Simulation summary

Within r2SCAN, Co20Al3B6 (space group Fm-3m) is found to have a mean linear thermal expansion (1000 K) of 14.9 ppm/K and a mean linear thermal expansion (1300 K) of 15.3 ppm/K.
Within r2SCAN, NiCo$_7$Si$_{16}$ (space group #225) is found to have a mean linear thermal expansion (1000 K) of 9.7 ppm/K and a mean linear thermal expansion (1300 K) of 9.8 ppm/K.
Within r2SCAN, FeY$_2$C$_4$ (space group #72) is found to have a mean linear thermal expansion (100 K) of 2.9 ppm/K, a mean linear thermal expansion (200 K) of 5.6 ppm/K, a mean linear thermal expansion (300 K) of 7.1 ppm/K, a mean linear thermal expansion (400 K) of 7.8 ppm/K, a mean linear thermal expansion (500 K) of 8.2 ppm/K and a mean linear thermal expansion (700 K) of 8.6 ppm/K.
Within r2SCAN, C40 NbGe$_2$ is found to have a mean linear thermal expansion (1000 K) of 10.4 ppm/K and a mean linear thermal expansion (1300 K) of 10.5 ppm/K.
Within r2SCAN+U, delafossite PtCoO$_2$ is found to have a mean linear thermal expansion (100 K) of 2.4 ppm/K, a mean linear thermal expansion (200 K) of 4.2 ppm/K, a mean linear thermal expansion (300 K) of 5.4 ppm/K, a mean linear thermal expansion (400 K) of 6.2 ppm/K, a mean linear thermal expansion (500 K) of 6.6 ppm/K and a mean linear thermal expansion (700 K) of 7.1 ppm/K.
C40 NbSi$_2$ (space group #180) was studied in r2SCAN, where its mean linear thermal expansion (1000 K) equals 8.5 ppm/K and its mean linear thermal expansion (1300 K) equals 8.6 ppm/K.
Within r2SCAN, m-VLaO$_4$ is found to have a mean linear thermal expansion (1000 K) of 9.5 ppm/K and a mean linear thermal expansion (1300 K) of 9.6 ppm/K.
ordered CdTe$_{0.75}$Se$_{0.25}$ (space group #215) was studied in r2SCAN+rVV10, where its mean linear thermal expansion (1000 K) equals 4.8 ppm/K and its mean linear thermal expansion (1300 K) equals 4.8 ppm/K.
AlTi4N3 (space group P63/mmc) was studied in r2SCAN, where its mean linear thermal expansion (1300 K) equals 9.6 ppm/K.
Within r2SCAN, Sr$_3$SiO$_5$ (space group #130) is found to have a mean linear thermal expansion (100 K) of 6.2 ppm/K, a mean linear thermal expansion (200 K) of 8.7 ppm/K, a mean linear thermal expansion (300 K) of 9.8 ppm/K, a mean linear thermal expansion (400 K) of 10.4 ppm/K, a mean linear thermal expansion (500 K) of 10.7 ppm/K and a mean linear thermal expansion (700 K) of 11.1 ppm/K.
Within r2SCAN, In$_7$Sr$_{11}$ (space group #225) is found to have a mean linear thermal expansion (1000 K) of 17.5 ppm/K.
Within r2SCAN, delta-Al$_3$Ni$_2$ is found to have a mean linear thermal expansion (1000 K) of 11.2 ppm/K and a mean linear thermal expansion (1300 K) of 11.3 ppm/K.
full-Heusler FeCo$_2$Si was studied in r2SCAN, where its mean linear thermal expansion (1000 K) equals 8.9 ppm/K and its mean linear thermal expansion (1300 K) equals 8.8 ppm/K.
Experimentally, Al (Fm-3m) has a linear thermal expansion coefficient of 23 10⁻⁶/K (344 K). Within r2SCAN, Al (space group Fm-3m) is found to have a mean linear thermal expansion (100 K) of 8.6 ppm/K, a mean linear thermal expansion (200 K) of 15.0 ppm/K, a mean linear thermal expansion (300 K) of 17.0 ppm/K, a mean linear thermal expansion (400 K) of 17.9 ppm/K, a mean linear thermal expansion (500 K) of 18.3 ppm/K and a mean linear thermal expansion (700 K) of 18.8 ppm/K.
SrAlSi (space group P-6m2) was studied in r2SCAN, where its mean linear thermal expansion (100 K) equals 9.4 ppm/K, its mean linear thermal expansion (200 K) equals 12.7 ppm/K, its mean linear thermal expansion (300 K) equals 13.8 ppm/K, its mean linear thermal expansion (400 K) equals 14.3 ppm/K and its mean linear thermal expansion (500 K) equals 14.6 ppm/K.
AlB2-type CrB$_2$ was studied in r2SCAN, where its mean linear thermal expansion (1000 K) equals 9.8 ppm/K and its mean linear thermal expansion (1300 K) equals 10.0 ppm/K.
Within r2SCAN, CoGe2 (space group Cmce) is found to have a mean linear thermal expansion (100 K) of 7.7 ppm/K, a mean linear thermal expansion (200 K) of 11.6 ppm/K, a mean linear thermal expansion (300 K) of 12.7 ppm/K, a mean linear thermal expansion (400 K) of 13.1 ppm/K, a mean linear thermal expansion (500 K) of 13.4 ppm/K and a mean linear thermal expansion (700 K) of 13.6 ppm/K.
hexagonal MoP was studied in r2SCAN, where its mean linear thermal expansion (100 K) equals 2.0 ppm/K, its mean linear thermal expansion (200 K) equals 4.5 ppm/K, its mean linear thermal expansion (300 K) equals 5.5 ppm/K, its mean linear thermal expansion (400 K) equals 6.0 ppm/K, its mean linear thermal expansion (500 K) equals 6.2 ppm/K and its mean linear thermal expansion (700 K) equals 6.5 ppm/K.
Within r2SCAN, ordered Hf$_{0.5}$Ti$_{0.5}$O$_2$ (space group #2) is found to have a mean linear thermal expansion (100 K) of 1.7 ppm/K, a mean linear thermal expansion (200 K) of 3.9 ppm/K, a mean linear thermal expansion (300 K) of 5.2 ppm/K, a mean linear thermal expansion (400 K) of 5.8 ppm/K, a mean linear thermal expansion (500 K) of 6.2 ppm/K and a mean linear thermal expansion (700 K) of 6.6 ppm/K.
In$_2$Co$_3$S$_2$ (space group #166) was studied in r2SCAN, where its mean linear thermal expansion (100 K) equals 10.0 ppm/K, its mean linear thermal expansion (200 K) equals 13.8 ppm/K, its mean linear thermal expansion (300 K) equals 14.9 ppm/K, its mean linear thermal expansion (400 K) equals 15.4 ppm/K, its mean linear thermal expansion (500 K) equals 15.6 ppm/K and its mean linear thermal expansion (700 K) equals 15.9 ppm/K.
β-ZnP$_2$ was studied in r2SCAN, where its mean linear thermal expansion (1000 K) equals 8.3 ppm/K and its mean linear thermal expansion (1300 K) equals 8.4 ppm/K.
Within r2SCAN, rhombohedral TiBaO$_3$ (space group #160) is found to have a mean linear thermal expansion (1000 K) of 10.5 ppm/K and a mean linear thermal expansion (1300 K) of 10.5 ppm/K.
columbite-type Nb$_2$MgO$_6$ was studied in r2SCAN, where its mean linear thermal expansion (1000 K) equals 8.3 ppm/K and its mean linear thermal expansion (1300 K) equals 8.4 ppm/K.
Ga$_3$Fe (space group #136) was studied in r2SCAN, where its mean linear thermal expansion (100 K) equals 4.9 ppm/K, its mean linear thermal expansion (200 K) equals 7.9 ppm/K, its mean linear thermal expansion (300 K) equals 8.8 ppm/K, its mean linear thermal expansion (400 K) equals 9.1 ppm/K, its mean linear thermal expansion (500 K) equals 9.3 ppm/K and its mean linear thermal expansion (700 K) equals 9.5 ppm/K.
A15 IrV$_3$ was studied in r2SCAN, where its mean linear thermal expansion (100 K) equals 3.1 ppm/K, its mean linear thermal expansion (200 K) equals 5.4 ppm/K, its mean linear thermal expansion (300 K) equals 6.1 ppm/K, its mean linear thermal expansion (400 K) equals 6.4 ppm/K, its mean linear thermal expansion (500 K) equals 6.5 ppm/K and its mean linear thermal expansion (700 K) equals 6.6 ppm/K.
When BaBiO(BO3) (phase not stated) is measured, the linear thermal expansion coefficient is 11 10⁻⁶/K (polycrystal, crystallized glass sample). BaBiO(BO3) (space group Pnma) was studied in r2SCAN, where its mean linear thermal expansion (100 K) equals 12.2 ppm/K, its mean linear thermal expansion (200 K) equals 15.3 ppm/K, its mean linear thermal expansion (300 K) equals 16.2 ppm/K, its mean linear thermal expansion (400 K) equals 16.6 ppm/K and its mean linear thermal expansion (500 K) equals 16.9 ppm/K.
Within r2SCAN+rVV10, ordered In$_{0.75}$Al$_{0.25}$As (space group #215) is found to have a mean linear thermal expansion (100 K) of 1.9 ppm/K, a mean linear thermal expansion (200 K) of 4.2 ppm/K, a mean linear thermal expansion (300 K) of 5.0 ppm/K, a mean linear thermal expansion (400 K) of 5.3 ppm/K, a mean linear thermal expansion (500 K) of 5.4 ppm/K and a mean linear thermal expansion (700 K) of 5.5 ppm/K.
Within r2SCAN, PdMgLa (space group #189) is found to have a mean linear thermal expansion (100 K) of 12.0 ppm/K, a mean linear thermal expansion (200 K) of 14.4 ppm/K, a mean linear thermal expansion (300 K) of 15.0 ppm/K, a mean linear thermal expansion (400 K) of 15.3 ppm/K, a mean linear thermal expansion (500 K) of 15.4 ppm/K and a mean linear thermal expansion (700 K) of 15.6 ppm/K.
Within r2SCAN, ordered TiGe$_{0.5}$Si$_{1.5}$ (space group #59) is found to have a mean linear thermal expansion (1000 K) of 11.0 ppm/K and a mean linear thermal expansion (1300 K) of 11.1 ppm/K.
Zr2Co2In (space group P4/mbm) was studied in r2SCAN, where its mean linear thermal expansion (100 K) equals 6.4 ppm/K, its mean linear thermal expansion (200 K) equals 8.7 ppm/K, its mean linear thermal expansion (300 K) equals 9.2 ppm/K, its mean linear thermal expansion (400 K) equals 9.5 ppm/K, its mean linear thermal expansion (500 K) equals 9.6 ppm/K and its mean linear thermal expansion (700 K) equals 9.7 ppm/K.
Within r2SCAN+rVV10, Cu2ZnGeTe4 (space group I-42m) is found to have a mean linear thermal expansion (100 K) of 5.9 ppm/K, a mean linear thermal expansion (200 K) of 8.8 ppm/K, a mean linear thermal expansion (300 K) of 9.6 ppm/K, a mean linear thermal expansion (400 K) of 9.9 ppm/K, a mean linear thermal expansion (500 K) of 10.0 ppm/K and a mean linear thermal expansion (700 K) of 10.2 ppm/K.
ordered Ga$_{0.75}$Al$_{0.25}$N (space group #8) was studied in r2SCAN, where its mean linear thermal expansion (100 K) equals 0.6 ppm/K, its mean linear thermal expansion (200 K) equals 2.2 ppm/K, its mean linear thermal expansion (300 K) equals 3.6 ppm/K, its mean linear thermal expansion (400 K) equals 4.5 ppm/K, its mean linear thermal expansion (500 K) equals 5.0 ppm/K and its mean linear thermal expansion (700 K) equals 5.6 ppm/K.